First-principles data

Q: What does PBEsol ΔSCF on r2SCAN+rVV10 geometries give for a C atom (in C5HF6O2; bonded to 3 F and C; one of 2 alike) of reacted hexafluoroacetylacetone (enol) (split into C5HF6O2 (on Y) and H (on O)) on bare bixbyite Y2O3(111) (coverage 0.52 per nm²) (remark: its lab check passed, but had no case like this; other products may be lower; less sure, as electrons probably drifted into a level that the hole pulls down)?
A: The BE(C 1s) relative to E_vac of the surface prior to adsorption (single-line experimental calibration) is 297.68 eV.

Q: What does r2SCAN give for an O atom (bonded to 3 Ga; 3.47 Å from the defect) at interstitial H (charge -1; as H on metal; nearest metals Ga at 1.7 Å, Zn at 1.9 Å, Zn at 2.6 Å, Ga at 3.1 Å and Ga at 3.3 Å) in amorphous oxide with a metal composition of In:Ga:Zn = 1:4:1 (remark: not checked against measurements; a learned potential made the glass; usually not the lowest form at this charge; without the cell's charged background, about 0.2 eV higher per unit of positive charge; with the core hole its sign may differ)?
A: The initial-state oxygen 1s core-electron binding energy minus its mean value in the film without defects is 0.62 eV and the defect-induced initial-state shift in the O 1s binding energy of the same atom is 0.04 eV.

Task: estimate the HSE06 result for a substitutional Pt impurity at the Ti site (Pt_Ti) in rutile titanium dioxide (charge +1, spin 1/2, about C1 symmetry, nucleus: O with 1 Pt at 1.97 Å and 2 Ti at 1.97 to 1.99 Å, 3.87 Å from the atom with the most spin).
Answer: ¹⁷O HFC principal value Aii (lowest in magnitude) 7.21 MHz, ¹⁷O A-tensor eigenvalue of intermediate magnitude 10.7 MHz, principal component of A(¹⁷O) with the largest absolute value -32.3 MHz and core-polarization contribution to the ¹⁷O isotropic hyperfine coupling constant 10.1 MHz

Q: What does RPBE//rev-vdW-DF2 give for Si* on Al/Cu-terminated η2-CuAl(001) (b < c < a) (cell cross-section 1.23 nm^2) (remark: not checked against measurements)?
A: The ΔEf per adsorbate at 0.8 nm^-2 vs. SiH4(g) and H2(g), mean is -0.25 eV, the ΔEf per adsorbate at 2.4 nm^-2 vs. SiH4(g) and H2(g), mean is -0.11 eV, the ΔEf per adsorbate at 4.1 nm^-2 vs. SiH4(g) and H2(g), mean is -0.04 eV, the ΔEf per adsorbate at 10.6 nm^-2 vs. SiH4(g) and H2(g), mean is 0.16 eV, the ΔEf per adsorbate at 12.2 nm^-2 vs. SiH4(g) and H2(g), mean is 0.16 eV and the ΔEf per adsorbate at 14.6 nm^-2 vs. SiH4(g) and H2(g), mean is 0.20 eV.

Q: What does HSE06 ΔSCF on r2SCAN geometries give for a Ga atom (neighbours O at 1.83, 1.83, 1.86 and 1.90 Å; nearest metal Ga at 3.07 Å) in a-Ga2O3 (non-defective cell, melt-quench realization 5) (remark: not checked against measurements; a learned potential made the glass)?
A: The Ga 2p chemical shift in binding energy, referenced to the average of all Ga sites in the defect-free film is 0.13 eV.

Q: What does ωB97X-D3(BJ) give for the transition state of the gas-phase ligand exchange SnCl2 + BBr3 → SnBrCl + BBr2Cl (singlet path, step 2 of 2)?
A: The imaginary frequency magnitude is 138 cm⁻¹ and the net charge of the first reactant fragment from Hirshfeld population analysis is 0.14 e.

Q: What does r2SCAN + one-dimensional multiphonon theory with HSE06 coupling give for La on Hf's site next to Zr on Hf's site in monoclinic HfO2 (P21/c) (net spin 1 μB at charge 0 and 0 μB at charge -1) (remark: the host also self-traps holes; from an extrapolated curve; such values missed their lab check badly, and real capture can be far faster)?
A: The direct multiphonon hole capture cross-section at 300 K, charge state -1 is 1.8e-15 cm².

Q: What does HSE06 (partly with r2SCAN force constants) + T-matrix and Boltzmann transport give for Cu on Zn's site in wurtzite ZnO (P63mc) (charge +1, 2 unpaired electrons, no free-carrier scattering, 1e20 defects/cm³, averaged over directions) (remark: the same calculation in r2SCAN missed its lab check on dopants that give free carriers; leaves out scattering by the defect's spin or reorientation; the change in the bonds probably reaches beyond the atoms calculated; from a small supercell, whose images affect the defect strongly)?
A: The lattice thermal conductivity at 300 K with defect scattering from the mass difference only is 54.1 W/(m·K).

Task: estimate the ωB97M-V/SMD//B3LYP-D4 with 12 explicit outer waters result for the reaction of [Au(H2O)2]⁺ with Br⁻ in water to give dissolved [AuBr(H2O)] and H2O (remark: this method missed its lab check; the method's mean absolute error on like measurements is 2.5 log units).
Answer: base-10 logarithm of the binding constant K at 25 °C 10.0 and standard Gibbs free energy change for the reaction at 25 °C -56.9 kJ/mol

Q: What does rev-vdW-DF2 give for the reaction Cl2* → 2 Cl* on Si-terminated C49-TiSi2(021) (axes a < c < b) (remark: this method missed its lab check; no saddle, as the path falls straight to the products; a reactant or product has no intact minimum)?
A: The top of the proposed energy profile, with the gas-phase reactant as the zero of energy is -0.23 eV.

Task: estimate the rev-vdW-DF2 result for the band of the antisymmetric Hf-N stretch of NH2 bonded to Hf (mixed with the rock of NH2 bonded to Hf; one mode per cell) at the reacting site after the step N-Hf(NH2)(NEtMe)2* + NH3 → N-Hf(NH2)2(NEtMe)* + HNEtMe (earlier: Hf(NEtMe)4 binds at N-H and loses NEtMe as HNEtMe, then NH3 replaces the grafted group's NEtMe with NH2, releasing HNEtMe) on β-Si3N4(0001) with 6.0 NH2 and 6.0 NH per nm² (1.5 nm² cell) (remark: the product may have lower forms).
Answer: bond length averaged over the stretching bonds 2.095 angstrom

Task: estimate the HSE06 on r2SCAN+rVV10 geometries result for non-polar orthorhombic (Pbcn) Hf0.5Zr0.5O2 with Sc on 6.25% of the cation sites and Cl on 3.12% of the anion sites (stress-free, one quasi-random Hf15Zr15Sc2O62Cl2 cell) (remark: not checked against measurements).
Answer: energy referenced to the polar Pca21 structure -11.4 meV per formula unit

Q: What does r2SCAN+rVV10 give for the reaction N-H* + Hf(NEtMe)4 → N-Hf(NEtMe)3* + HNEtMe (first ligand exchange) on TiN(111) where the next N layer is entirely NH (periodic surface cell, 0.93 nm²)?
A: The formed Hf-N bond length in the final state (FS) is 2.35 angstrom.

Task: estimate the rev-vdW-DF2//r2SCAN+rVV10 result for the ligand transfer F* + TiCl4 → Cl* + TiFCl3, which hands Cl to a top Y atom (originally bonded to 8 F) on YF3 surface with (010) orientation (1.66 nm^2 surface supercell) (remark: not checked against measurements).
Answer: adsorption energy of the unreacted molecule (negative = exothermic) -0.73 eV, E_rxn, isolated reactants to isolated products -0.04 eV, reaction energy from the separated reactants to the adsorbed products, before desorption -0.82 eV and product desorption energy 0.77 eV

Q: What does harmonic transition-state theory on RPBE//rev-vdW-DF2 give for the reaction Ir(MeCp)(chd)* → Ir(cyclo[CH2CHCHCHCHCH])(MeCp)* + H* on Ir(211) precovered with 7.7 O per nm² (1.82 nm² cell, chd: 1,3-cyclohexadiene) (remark: an adsorbate's ring lies on the surface, and has nearly left its metal; an adsorbed state may be short-lived; the barrier may be far too high, as the path may not begin at the reactant's lowest pose; may be too fast, as any rise to the separated fragments isn't counted; the reactant is unbound in this method, so this means little)?
A: The log10(k1/s⁻¹), forward step, T = 200 °C is -11.9, the log10(k1/s⁻¹), forward step, T = 300 °C is -7.8 and the log10(k1/s⁻¹), forward step, T = 400 °C is -4.9.

Q: What does PBEsol on r2SCAN geometries give for a substitutional Ir impurity at the N site (Ir_N) in tungsten mononitride (Pm-3m) (chemical-potential range limited by precipitation of the pure elements or by vacancies forming spontaneously, without other compounds as competing phases) (remark: not checked against measurements)?
A: The Ir impurity formation energy in the W-rich limit, referenced to bulk Ir is 3.25 eV and the Ir impurity formation energy in the N-rich limit, referenced to bulk Ir is 4.34 eV.

Task: estimate the DD-PBE0 on HSE06 geometries result for a substitutional Ru impurity at the Ti site (Ru_Ti) in tetragonal strontium titanate (I4/mcm) (charge +1, spin 3/2, about C1 symmetry, nucleus: Ti with 6 O at 1.87 to 2.04 Å, 3.93 Å from the atom with the most spin, mean of 3 alike) (remark: some of the distortion may be the host's own).
Answer: spin density integrated over the atom's Voronoi cell 0.003 electrons

Task: estimate the r2SCAN+rVV10 result for the reaction Si-H* + TaF5 → Si-TaF4* + HF (ligand exchange on a hydrogen-ended surface) on Si(100)-(2×1):H (one H per dimer atom) (slab area 1.18 nm² per cell).
Answer: zero-point vibrational energy (ZPVE) correction to the barrier from the adsorbed state -0.07 eV, ΔZPE (separated reactants → transition state) -0.05 eV, zero-point correction to the adsorption energy of the unreacted molecule 0.02 eV and ΔZPE (separated reactants → separated products) -0.01 eV

Task: estimate the harmonic transition-state theory on RPBE//rev-vdW-DF2 result for the reaction AlH(N(CH3)2)* → Al(N(CH3)2)* + H* on Al-terminated D023-ZrAl3(110).
Answer: log10(k1/s⁻¹), forward step, T = 200 °C 6.2, log10(k1/s⁻¹), forward step, T = 300 °C 7.5, log10(k1/s⁻¹), forward step, T = 400 °C 8.3 and log10 of the reverse rate constant in s⁻¹ at 300 °C, per site at unit coverages 10.0

Task: estimate the harmonic transition-state theory on rev-vdW-DF2 result for the reaction AlH(EtCp)* → AlH* + (EtCp)* on Al/Ru-terminated RuAl(110) (remark: this method missed its lab check on barriers).
Answer: log10 of the reverse rate constant in s⁻¹ at 300 °C, per site at unit coverages 8.1

Q: What does harmonic transition-state theory on RPBE//rev-vdW-DF2 give for the bond scission of adsorbed SiFN(CH3)2 that gives N(CH3)2* and SiF* on the Si-terminated (110) surface of Mo5Si3?
A: The log10(k1/s⁻¹), forward step, T = 200 °C is 0.0, the log10(k1/s⁻¹), forward step, T = 300 °C is 2.0, the log10(k1/s⁻¹), forward step, T = 400 °C is 3.5 and the log10 of the reverse rate constant in s⁻¹ at 300 °C, per site at unit coverages is 3.6.

Task: estimate the HSE06 result for As on N's site next to Li on Ga's site in wurtzite GaN (P63mc) (charge +1, spin 1/2, about C1 symmetry, nucleus: Li with 3 N at 1.89 to 2.06 Å, 1 As at 2.32 Å and 3 Ga at 2.41 to 2.58 Å, part of the defect, 2.32 Å from the atom with the most spin) (remark: a lower, rearranged state exists).
Answer: smallest-magnitude principal value of the ⁷Li hyperfine tensor 3.26 MHz, intermediate-magnitude principal value of the ⁷Li hyperfine tensor 5.24 MHz and ⁷Li principal hyperfine coupling constant of largest magnitude 6.34 MHz

Q: What does PBEsol give for the band of the Si-O stretch of OH bonded to Si (mixed with the bend of OH bonded to Si; motion of the slab's own bonds; 8 modes per cell) at the reacting site before the step O-H* + MoCl5 → O-MoCl4* + HCl on α-cristobalite SiO2(101) with 4.9 single silanols per nm² (1.6 nm² cell)?
A: The bond length averaged over the stretching bonds is 1.641 angstrom.

Task: estimate the r2SCAN+rVV10 result for antipolar o-HfO2 (Pbca) with 9.38% of cation sites occupied by Sc and 9.38% by P (no applied stress, one SQS realization with cell contents Hf26Sc3P3O64) (remark: not checked against measurements).
Answer: energy referenced to the polar Pca21 structure 12.4 meV per formula unit

Task: estimate the HSE06 on r2SCAN geometries result for a recoiling Te atom in Sb2Te3 (tetradymite structure, bonded to 6 Sb, 140-atom cell at 0 K, at r2SCAN+rVV10's lattice, kicked about 3° off the line of one of its bonds, towards that neighbour, 3° from pointing at a bonded neighbour, 132° from the c axis, on a line that passes 0.2 Å from the Sb atom 3.2 Å ahead, one trajectory after a recoil of 9.09 eV) (remark: not checked against measurements).
Answer: stored energy of the relaxed damage 0.96 eV

Task: estimate the r2SCAN result for a Sb vacancy defect (Vac_Sb) in gallium antimonide-I (total spin moment of 0 μB in the +1 charge state and 1 μB in the 0 charge state) (remark: one charge is never the lowest (negative U); the carrier changes its orbital on the way; one vibration describes it poorly; such barriers missed their lab check, and real ones can be far lower).
Answer: classical barrier for electron capture at charge state +1 (configuration-coordinate diagram) 0.03 eV, Marcus barrier for conduction-band electron capture by the +1 charge state 0.01 eV, classical barrier for hole capture at charge state 0 (configuration-coordinate diagram) 0.01 eV and Marcus hole-capture barrier, q = 0 0.01 eV

Q: What does HSE06 give for interstitial C near the interface of nitrided SiO2 on the polar faces of 4H-SiC (5.5 Å into the amorphous SiO2 from interface 1, the Si face, (0001), of 4H-SiC against nitrided SiO2, bonded to 1 O + 1 Si at charge +2, bonded to 1 O + 2 Si at charge -1) (remark: one site in one model; includes a wider rearrangement of the stack; the defect moves or rebonds away from this site; this method missed its lab check)?
A: The effective Hubbard correlation energy U of the defect at charge 0 is 3.07 eV.

Task: estimate the r2SCAN+rVV10 result for a bilayer of H-WSeTe (Se-W-Te from the bottom) on H-WSeTe (Te-W-Se from the bottom) in AbA BaB stacking (sites lettered from the bottom, anions in capitals) (remark: not checked against measurements).
Answer: vertical distance between the nearest atomic planes of adjacent layers 3.227 angstrom, ω_shear (rigid layers) 13.4 cm⁻¹ and layer-breathing mode (LBM) frequency for rigid layers 24.9 cm⁻¹

Task: estimate the harmonic transition-state theory on RPBE//rev-vdW-DF2 result for the reaction Rh(Me-amd)(CO)2* → Rh(CO)2* + Me-amd* on Rh(111) precovered with 7.6 CO per nm² (1.57 nm² cell, Me-amd: N,N'-dimethylacetamidinate) (remark: may be too fast, as any rise to the separated fragments isn't counted; the reactant is unbound in this method, so this means little).
Answer: log10(k1/s⁻¹), forward step, T = 200 °C 13.0, log10(k1/s⁻¹), forward step, T = 300 °C 13.1 and log10(k1/s⁻¹), forward step, T = 400 °C 13.1

Task: estimate the optB88-vdW//rev-vdW-DF2 result for dissociation of adsorbed SiCl4 into adsorbed SiCl3 and adsorbed Cl on Ni-terminated δ-Ni2Si(100), axes ordered b < a < c, at a CO precoverage of 5.7 nm⁻² (cell cross-section 1.05 nm^2) (remark: the same calculation in rev-vdW-DF2 missed its lab check on clean surfaces' barriers; the layer rearranges into a higher form than its reference, and a lower one may exist; any barrier to entering the layer is left out).
Answer: transition-state energy relative to the gas-phase reactant -0.01 eV

Q: What does HSE06 give for a substitutional S impurity at the C site next to a Si vacancy defect (S_C–Vac_Si) in 4H-silicon carbide (4H polytype, q = 0, S = 1, C(h) and Si(h) sites, near-Cs) (remark: such values missed their lab check; not corrected for spin contamination)?
A: The DSS is 1921 MHz and the unsigned ZFS E value (electron spin dipolar term only) is 242 MHz.

Q: What does transition-state theory on r2SCAN+rVV10 with RPBE's prefactor give for a single Fe adatom at a close-packed step of Ni(100) (remark: this method missed its lab check on barriers)?
A: The rate constant k(25 °C) per path for descent of the step by hopping is 5.2e-09 s⁻¹, the rate constant k(100 °C) per path for descent of the step by hopping is 8e-05 s⁻¹, the rate constant k(250 °C) per path for descent of the step by hopping is 4.8 s⁻¹ and the rate constant k(400 °C) per path for descent of the step by hopping is 2100 s⁻¹.